DFT results

1. H2O2-induced oxidation in water of the In–As linkage in an In(OH)2(H2O)–AsH2 cluster representing InAs, no further explicit waters, etchant at 1 mol/L, multistep oxidation: LC-ωPBE-D3(BJ)/SMD//B3LYP-D4 (remark: this method missed its lab check; in ωB97M-V/SMD it lies below a neighboring minimum, so is no barrier from that side; includes the metal's uptake of water; the metal may hold too few waters) G(TS2, 2 H transfers) − G(separated reactants) at 25 °C -251.4 kJ mol⁻¹